Simulation summary

[LAK on r2SCAN geometries] InGaZnO₄ (amorphous, quench rate = 270 K/ps), In atom (neighbours O at 2.06, 2.11, 2.20, 2.20, 2.44 and 2.45 Å; nearest metal Zn at 2.98 Å; 2.29 Å from the defect) at an O vacancy (charge +1; the missing O was bonded to 1 In, 1 Ga and 2 Zn; nearest metals Ga at 1.8 Å, Zn at 2.1 Å, In at 2.3 Å, Zn at 2.7 Å and Ga at 3.5 Å) (remark: a learned potential made the glass; it may ionize in a larger cell; this form is never the stable one in HSE06): N_s↑ − N_s↓ in the atom's PAW sphere = 0.003 electrons, p spin population ρ_p inside the atom's PAW sphere = 0.004 electrons, d contribution to the atomic spin moment inside the PAW sphere = 0.001 electrons